* bare Au(111) substrate, ordered monolayer of the amine C6H7N (R-NH2 → RNH2*, R = phenyl), molecules packed at 3.43 per nm², 1 to a cell: optB88-vdW on rev-vdW-DF2 geometries (remark: not checked against measurements; noisy by about 0.05 eV; without the herringbone reconstruction) work function Φ of the uncoated substrate 5.49 eV
* rutile (TiO2), Al(Ti)-F(O) pair, charge -1, spin 1/2, about C1 symmetry, nucleus: O with 3 Ti at 1.88 to 2.04 Å, 2.04 Å from the atom with the most spin, mean of 2 alike: r2SCAN on HSE06 geometries (remark: in a test radical the isotropic part was over 25% off the all-electron value) ¹⁷O hyperfine coupling (Axx + Ayy + Azz)/3 3.07 MHz, ¹⁷O anisotropic hfi parameter (A∥ − a)/2 -1.65 MHz
* InAl3As4 (space group P-43m, cubic), Rh(In), ordered alloy: r²SCAN (remark: the spin is unsure) Rh site-projected magnetic moment inside the PAW augmentation sphere, defect charge -2 1.09 μ_B
* bare Pt(111), ordered monolayer of the alkyne C6H10 (R-C≡CH → RCC* + ½ H2, R = butyl), 5 molecules per nm², 1 per cell: rev-vdW-DF2 (remark: this kind of calculation missed its lab check) ML thickness (top atom of uncoated substrate to top atom of film, leaving out H) 6.0 Å
* C1 (CaF2-type) NiSi2 with Ti substituted on Si sites at the Σ11 (113)[1-10] symmetric tilt grain boundary, solute concentration at the boundary of 1 atom/0.72 nm²: r²SCAN (remark: not checked against measurements) ΔE_seg for the lowest-energy segregation site, bulk NiSi2 substitutional reference (negative = attractive) -1.32 eV
* amorphous gallium zinc oxide with an atomic Ga:Zn ratio of 1:5, O atom (neighbours Ga at 1.85 Å (which has 3 O), Zn at 2.00 Å (4 O), Zn at 2.02 Å (4 O), Zn at 2.30 Å (4 O); 2.56 Å from the defect) at an O vacancy holding one H (charge +1; as H on metal; the missing O was bonded to 1 Ga and 3 Zn; nearest metals Ga at 1.7 Å, Zn at 2.0 Å, Zn at 2.3 Å, Zn at 2.4 Å and Zn at 3.4 Å): LAK on r2SCAN geometries (remark: such values missed their lab check; a learned potential made the glass) ¹⁷O QCC (C_Q) -2.96 MHz, electric-field-gradient (EFG) asymmetry η 0.59
* diamond cubic Si (space group Fd-3m), In on Si's site next to Zn on Si's site, in its lowest form at each charge: HSE06 formation energy relative to the unstrained crystal at -1.5% hydrostatic volume strain, charge -1, Fermi energy at the valence band edge 128 meV, formation energy relative to the unstrained crystal at +1.5% hydrostatic volume strain, charge -1, Fermi energy at the valence band edge -131 meV, formation energy shift for q = -1 at EF = EV under -2% in-plane biaxial strain on (001), energetically preferred orientation 44 meV, formation energy shift for q = -1 at EF = EV under +2% in-plane biaxial strain on (001), energetically preferred orientation -435 meV, change in defect formation energy at -1% strain under uniaxial stress along [110] for charge state -1, most favorable orientation, Fermi level at the VBM -93 meV, change in defect formation energy at +1% strain under uniaxial stress along [110] for charge state -1, most favorable orientation, Fermi level at the VBM -144 meV
* α-quartz SiO2 (space group P3221), S on O's site next to Zr on Si's site, charge +3, spin 1/2, about C1 symmetry, nucleus: O with 2 Si at 1.59 to 1.64 Å, 3.88 Å from the atom with the most spin: PBEsol on HSE06 geometries ¹⁷O hyperfine coupling (Axx + Ayy + Azz)/3 -4.17 MHz, ¹⁷O anisotropic hfi parameter (A∥ − a)/2 -1.04 MHz, ¹⁷O nuclear quadrupole coupling e²Qq/h -5.40 MHz, Voronoi spin population of the atom 0.006 electrons
* splitting of the Si–N linkage of Si(NHSiH3)2F-NHSiH3 (a molecular model of silicon nitride) by a pair of HF molecules in aqueous media, reactants plus 3 explicit H2O, preformed etchant complex conc. 1 M, associative mechanism, alt. to lowest path found: r2SCAN-D4/SMD//B3LYP-D4 (remark: this method missed its lab check; ωB97M-V's Si-N barriers are far below those from measured etch rates) ΔG‡(25 °C, largest rise from reactants or any earlier minimum) 67.4 kJ mol⁻¹
* one Xe atom on free-standing monolayer h-BN with a 16-atom hole (four rings, fused as in pyrene) whose 10 rim atoms each carry one H, two-sided asymmetry of the relaxed defect, with one side defined as upper: RPBE-D3(0) on r2SCAN+rVV10 geometries (remark: r2SCAN+rVV10 missed its lab check on the few such cases measured; partly strain, at r2SCAN+rVV10's lattice constant) Eb for crossing the sheet from the upper-side physisorption well 0.065 eV
* reaction Al(CH3CH(CH2)CH3)3* → Al(CH3CH(CH2)CH3)2* + CH3CH(CH2)CH3* on Al-terminated θ-CuAl2(001) precovered with 1.6 acac per nm², 1.83 nm² cell, acac: acetylacetonate: harmonic transition-state theory on r2SCAN+rVV10//rev-vdW-DF2 (remark: the same calculation in rev-vdW-DF2 missed its lab check on clean surfaces' barriers; any barrier to entering the layer is left out; only an estimate, as no saddle converged; may be too fast, as any rise to the separated fragments isn't counted) log10(reaction probability per collision from the gas) at 300 °C, site blocking by the layer ignored -2.0
* Hf (space group P63/mmc), F trapped at a vacancy, vacancies in equilibrium, under 1 bar of F2, if no compound forms: PBEsol on rescaled r2SCAN geometries (remark: not checked against measurements; beyond the dilute limit, so only a formal value) log10 of the equilibrium concentration of dissolved F in atoms per host atom at 100 °C 20.7, log10 of the equilibrium concentration of dissolved F in atoms per host atom at 400 °C 10.1, log10 of the equilibrium concentration of dissolved F in atoms per host atom at 800 °C 5.2
* indium at the coincidence-lattice interface between Cu(111) and the N-terminated (000-1) face of wurtzite-structure AlN, solute occupying an Cu site 0.8 Å from the interface plane, one per 0.72 nm², surface cells matched 13:9, rotated by 13.9°, AlN strained -2.2% and -2.2%: r²SCAN (remark: not checked against measurements; an idealized interface, with no sites tried inside the AlN; the cell's two interfaces act on each other across the thin layer) segregation energy relative to a substitutional site in bulk Cu (negative = favorable segregation) -0.77 eV
* substitutional Cl at the O site in low-density amorphous InGaZnO4 (ρ = 5.24 g/cm³), at the oxygen site bound to gallium at 1.86 and 1.90 Å and to zinc at 2.03 and 2.27 Å prior to defect formation: HSE06 (relaxed in HSE06) (remark: a learned potential made the glass; not checked against measurements; one site in one model; one of its charges may have a lower form; the ion has left its site, so it's more like an interstitial near a neutral vacancy; it settled at another place or with other bonds; includes a lasting rearrangement of the glass; a lower form of another sort isn't counted) (1+/1−) thermodynamic transition level below the conduction band edge -0.40 eV
* Al-terminated NiAl(100) surface with one Al atom at 2.9 Å depth replaced by B: r2SCAN+rVV10 on rescaled rev-vdW-DF2 geometries (remark: the same calculation in rev-vdW-DF2 missed its lab check on pure metals; the clean slab may be magnetic) substitution energy E_sub with BH3 gas minus 3/2 H2 as the B reservoir and solid Al as the Al reservoir 1.27 eV
* baddeleyite-type HfO2, S(O)-Y(Hf) pair, charge +3, on the O site with 3 Hf at 2.04 to 2.14 Å, atom: O with 1 S at 1.73 Å, 2 Hf at 2.17 to 2.34 Å and 1 Y at 2.28 Å, 1.7 Å from the defect: PBEsol ΔSCF on r2SCAN geometries (remark: such values missed their lab check) O 1s core-level shift relative to the same site in the perfect crystal 2.05 eV, ΔEB(O 1s) relative to the perfect-crystal O site average 1.81 eV
* reaction Rh(C2H4)2(acac)* + O* → Rh(CH3C(O)CHC(CH2)O)(C2H4)2* + OH* on Rh(211) precovered with 7.9 O per nm², 1.78 nm² cell, acac: acetylacetonate: RPBE//rev-vdW-DF2 (remark: the surface itself rearranges; the layer rearranges into a higher form than its reference, and a lower one may exist; the barrier may be too high, as the path starts above the reactants' lowest state) Ea relative to separately adsorbed reactants 2.91 eV
* elementary step HCOOH* → COOH* + H* on CO-covered Ir(211) with 9.1 preadsorbed CO per nm², 1.09 nm² of surface per periodic cell: rev-vdW-DF2 C-H bond length in the transition state (breaking bond) 1.19 Å, magnitude of the imaginary vibrational wavenumber at the saddle point, slab kept rigid 166 cm-1, net Bader charge on the adsorbate in the activated complex -0.10 e, E_ZPE(TS) − E_ZPE(IS) -0.12 eV
* H-substituted cubic SrTiO3 (Pm-3m) ([H] = 2.1×10²¹ cm⁻³, 4.17% of O sites), neutral dopants arranged periodically, fixed undoped r2SCAN cell, without spin-orbit interaction: LAK on r2SCAN geometries (remark: not checked against measurements) impurity scattering potential for electrons (rms matrix element times cell volume) at q = 0.80 Å⁻¹ and 0.09 eV from the conduction band edge 4 eV Å³
* gaseous IrBr(CO)3, name: bromotricarbonyliridium: binary-encounter-Bethe (BEB) theory on G0W0 levels//ωB97X-D3(BJ) (remark: not checked against measurements) 10 eV total electron ionisation (EI) cross-section 0.321 Å², 12 eV total electron ionisation (EI) cross-section 1.57 Å², 15 eV total electron ionisation (EI) cross-section 3.86 Å², 20 eV total electron ionisation (EI) cross-section 7.51 Å², 30 eV total electron ionisation (EI) cross-section 13.4 Å², 50 eV total electron ionisation (EI) cross-section 18.2 Å²
* chlorine substituting for oxygen in amorphous indium gallium oxide with In:Ga = 1:1, mean across sites: DD-PBE0 (remark: a learned potential made the glass; not checked against measurements; a lower hop is often missed; one hop doesn't show how mobile it is) lowest single-hop migration barrier of Cl, charge +1 1.91 eV
* MgO, Ti(Mg)-H(i) pair, charge +1, atom: Mg with 1 H at 1.92 Å and 6 O at 2.05 to 2.26 Å, 1.9 Å from the defect: r2SCAN ΔSCF (remark: such values missed their lab check, which had only other elements; the frozen core may make Mg's shifts 10 to 20% too large) ΔEB(Mg 2p) relative to the perfect crystal 0.71 eV, Mg 2p BE shift due to initial-state effects, relative to the perfect lattice 0.76 eV, final-state term of the Mg 2p CLS (referenced to the defect-free bulk) -0.05 eV
* β-Si3N4(0001) with 6.0 OH and 6.0 NH per nm², band of the Si-O stretch of O bonded to Hf and Si (one mode per cell) at the reacting site after the step O-H* + Hf(NMe2)4 → O-Hf(NMe2)3* + HNMe2, 1.5 nm² cell: GGA-PBEsol (remark: not checked against measurements; the product may have lower forms; rough, from few k-points) sum of the two in-plane components of the infrared intensity per cell 73 km/mol
* second intermediate (Int2) for HF2⁻ attack on Hf(OH)3-OHf(OH)3 (a cluster representing HfO2) leading to Hf–O bond rupture in water, 4 further explicit waters, etchant at 1 mol/L, a path on which the metal first binds the new group; at this point: with the bond whole and a new group other than water on the metal: B3LYP-D4/C-PCM internuclear distance of the scissile Hf–O bond to the leaving group 2.139 Å
* amorphous Al2O3 on monolayer MoS2, O atom (bonded to 2 Al at 1.70 to 1.71 Å with an angle of 111°; 0.0 Å from the defect's centre; 1.6 Å into the amorphous Al2O3 from the interface) at an O dangling bond (backed by two Al) (charge -1; 1.6 Å into the amorphous Al2O3 from the interface) in a stack: PBEsol ΔSCF on HSE06+D3(BJ) geometries (remark: atoms' shifts narrowly missed their lab check; one small model of the interface) O 1s binding energy shift relative to the average inside the defect-free amorphous Al2O3 -2.30 eV, O 1s binding energy shift due to initial-state effects, relative to the line averaged over the interior of the amorphous Al2O3 before the defect is introduced -2.08 eV, core-hole screening part of the oxygen 1s XPS peak shift from the mean position inside the defect-free amorphous Al2O3 layer -0.22 eV
* hexagonal La2O3, Si(La)-Sr(La) pair, charge +1, spin 1/2, about C1 symmetry, nucleus: O with 1 Si at 1.65 Å and 2 La at 2.62 to 2.73 Å, 2.8 Å from the atom with the most spin: PBEsol on HSE06 geometries (remark: a lower, rearranged state exists) ¹⁷O hyperfine coupling (Axx + Ayy + Azz)/3 -9.45 MHz, ¹⁷O anisotropic hfi parameter (A∥ − a)/2 -15.6 MHz, ¹⁷O nuclear quadrupole coupling e²Qq/h -2.33 MHz, Voronoi spin population of the atom 0.100 electrons
* SiF3-SiF3 + H2O in water, Si-Si bond cleavage (cluster model of silicon), 3 additional explicit water molecules, pure water, associative mechanism: ωB97M-V/C-PCM//B3LYP-D4 (remark: this method missed its lab check) ΔG‡(25 °C, largest rise from reactants or any earlier minimum) 58.0 kJ mol⁻¹, log10 k (Eyring, per bond, k in s⁻¹, 25 °C, pure water) 2.6
* amorphous indium zinc oxide with an atomic In:Zn ratio of 2:1, O atom (bonded to 2 In and 2 Zn; 3.29 Å from the defect) at an O vacancy holding one H (charge -1; as H on metal; the missing O was bonded to 2 In and 2 Zn; nearest metals Zn at 1.8 Å, In at 1.8 Å, Zn at 2.3 Å, In at 2.3 Å and Zn at 3.3 Å): r²SCAN (remark: not checked against measurements; a learned potential made the glass; the structure isn't a minimum in HSE06; it may ionize in a larger cell; metals trap two of the electrons, and in HSE06 such forms are almost never as stable as charge +1; without the cell's charged background, about 0.2 eV higher per unit of positive charge; with the core hole its sign may differ) initial-state oxygen 1s core-electron binding energy minus its mean value in the film without defects -0.15 eV, O 1s binding energy shift without final-state effects, relative to the same atom in the absence of the defect -0.28 eV
* Si–O bond cleavage in Si(OH)2F-OSi(OH)3 (SiO2 cluster model) by HF2⁻ and NH4⁺ in aqueous solution, 3 additional explicit water molecules, 1 M preassociated etchant, associative pathway: r2SCAN-D4/SMD//B3LYP-D4 (remark: this method missed its lab check) free energy of the pre-reaction complex with respect to the isolated reactants at 25 °C -5.5 kJ mol⁻¹
* bare amorphous Al2O3, F atom (bonded to W, and to Al of the surface; one of 2 alike) of intact adsorbed WF6, coverage 0.90 per nm²: r2SCAN ΔSCF on r2SCAN+rVV10 geometries (remark: its lab check passed, but had no case like this; one small patch, and a learned potential made the glass; partly dissociated, with a bond stretched by over 18%; at best metastable, as a reacted form is lower) F 1s core ionization energy (relative to the vacuum level of the surface with no adsorbate, calibrated using one experimental peak) 692.31 eV
* Cl-terminated Si0.5Ge0.5(100)-(2×1) with one Cl per dimer atom, etch step (*Si)2GeCl2 → the surface without it + GeCl2(g) (GeCl2 leaving; once the site has reacted with 1 HCl), at the Ge that starts bonded to Cl at 2.17, Cl at 2.19, Si at 2.41 and Si at 2.43 Å, whose 2.43 Å bond breaks, whose 2.41 Å bond breaks, 1.22 nm² cell: HSE06-D3(BJ)//r2SCAN+rVV10 (remark: r2SCAN+rVV10 missed its lab check on desorption; includes the strain of a crowded layer; one random arrangement of the alloy) reaction energy (products separated) 2.41 eV, desorption energy E_des of the volatile product 0.74 eV
* InAl3P4 (space group P-43m), Sc on In's site, an ordered alloy, in the growth that favours it most, with chemical potentials relative to the elements of -2.64 eV for Sc and 0 eV for In: r2SCAN with HSE06 band edges (remark: the defect may not keep this charge in a larger cell; not checked against measurements) formation energy at the VBM for charge state -2 7.31 eV